First-principles data

alpha-P₂Zn₃ was studied in SCAN, where its speed of sound for longitudinal waves equals 5.24 km s⁻¹, its transverse sound velocity v_t equals 2.88 km s⁻¹ and its θ_Debye equals 363 K. Experimentally, it has a longitudinal speed of sound of 5290 m/s (polycrystal, ultrasonic), a transverse speed of sound of 2501 m/s (polycrystal, ultrasonic) and a Debye temperature of 369 K (tetragonal, 160 K). orthorhombic Cs₂O₄S (No. 62) was studied in PET-OMat, harmonic, on a structure that the potential relaxed and DFT didn't (remark: without LO-TO splitting), where its highest optical phonon frequency at Γ equals 1067 cm^-1.